Computed values

According to mBEEF, iron-site iridium (IrFe) in FeLa₂LiO₆ [R3̄] (1 of 4 replaced) (remark: not the ground state; doubtful: it includes the strain energy of another functional's geometry) has a substitutional energy of 2.2 eV.
At the BEEF-vdW level, antimony-site lead (PbSb) in In₃SbTe₆ [P2₁/m] (1 of 4 replaced) shows a substitutional energy of -0.6 eV.
According to DFT-HSE06, iron-site nickel (NiFe) (site 2 of 2) in Fe₄Mn₃ [R3] (1 of 20 replaced) (remark: doubtful: this method may have relaxed the cell to another structure than the given one) has a substitutional energy of -0.4 eV.
According to PBEsol+D3(BJ), Sb substituting for Te (site 5 of 6) in MgZn5Te6 [P3m1] (1 in 18) (remark: doubtful: it includes the strain energy of another functional's geometry) has a substitutional energy of 1.5 eV.
At the PET-MAD-S 1.6 (machine-learned potential) level, Hf substituting for Ti (3-fold site) in Ti4W4C5 [R3m] (1 in 8) shows a substitutional energy of 0.3 eV.
According to PET-OMAD-S (machine-learned potential), niobium-site tungsten (WNb) in BiPd₉Nb₂ [P4/mmm] (1 of 4 replaced) has a substitutional energy of 1.8 eV.
At the DFT-HSE06 level, antimony-site selenium (SeSb) in CdSr₂AsSb [Cmc2₁] (1 of 6 replaced) (remark: doubtful) shows a substitutional energy of -0.5 eV.
At the DFT (LDA) level, Se substituting for O (site 3 of 3) in Na3InP2O8 [C2/m] (1 in 24) (remark: doubtful: it includes the strain energy of another functional's geometry) shows a substitutional energy of 4.5 eV.
According to DFT-HSE06, gold-site palladium (PdAu) (next to 4 Al and 9 Au) in Al₅Au₇ [C2/m] (1 of 21 replaced) has a substitutional energy of -1.2 eV.
According to mBEEF, barium-site lanthanum (LaBa) in Cu₆Ba₂P₃ [P6̄2m] (1 of 6 replaced) (remark: doubtful: it includes the strain energy of another functional's geometry) has a substitutional energy of 0.3 eV.
According to DFT (LDA), cadmium-site indium (InCd) (site 2 of 2) in ordered Cd₀.₇₅Zn₀.₂₅S [P4̄m2] (1 of 12 replaced) (remark: doubtful: it includes the strain energy of another functional's geometry) has a substitutional energy of 0.8 eV.
According to DFT-PBEsol, Pb substituting for Sn in CrSnO2 [P63/mmc] (1 in 8) has a substitutional energy of 0.5 eV.
At the DFT-r2SCAN level, magnesium-site calcium (CaMg) (site 2 of 2) in Rh₄FeZrMg₂ [P4/mmm] (1 of 8 replaced) shows a substitutional energy of 1.4 eV.
At the r2SCAN+rVV10 level, arsenic-site tungsten (WAs) (6-fold site) in monoclinic As₂Te₃ (1 of 12 replaced) shows a substitutional energy of 0.9 eV.
At the DFT (LDA) level, Cd substituting for Al (site 4 of 4) in Al7N2As5 [Cm] (1 in 14) (remark: doubtful: it includes the strain energy of another functional's geometry) shows a substitutional energy of 1.6 eV.
According to MACE-MPA-0 (machine-learned potential), Fe substituting for Pt in YbPt3 [Pm-3m] (1 in 24) has a substitutional energy of 0.6 eV.
At the optPBE-vdW level, indium-site gold (AuIn) in rock-salt InAs [Fm3̄m] (1 of 27 replaced) (remark: doubtful: it includes the strain energy of another functional's geometry) shows a substitutional energy of 0.6 eV.
At the PET-OMat-S (machine-learned potential) level, calcium-site barium (BaCa) in orthorhombic TiCaO₃ [Pnma] (1 of 8 replaced) shows a substitutional energy of 1.1 eV.
At the MS-PBEl level, B substituting for N (next to 6 Ta) in Ta2NbCN2 [P3m1] (1 in 8) shows a substitutional energy of 3.1 eV.
At the DFT-PBEsol level, aluminum-site cadmium (CdAl) in L21 AlFeCo₂ (1 of 8 replaced) shows a substitutional energy of 2.5 eV.
At the DFT-PBEsol level, silver-site silicon (SiAg) in L12 AgPt₃ [Pm3̄m] (1 of 8 replaced) shows a substitutional energy of -1.4 eV.
According to SG4, barium-site strontium (SrBa) in InAu₂Ba [R3̄m] (1 of 8 replaced) (remark: doubtful: it includes the strain energy of another functional's geometry) has a substitutional energy of 0.1 eV.
At the DFT-PBEsol level, Ir substituting for Mo (site 1 of 2) in β′-MoO3 [P21/c] (1 in 8) shows a substitutional energy of 6.4 eV.
At the r2SCAN+SOC level, zinc-site mercury (HgZn) (9-fold site) in Al₇Zn₄Y₃ [C2/m] (1 of 12 replaced) (remark: doubtful: it includes the strain energy of another functional's geometry) shows a substitutional energy of 0.1 eV.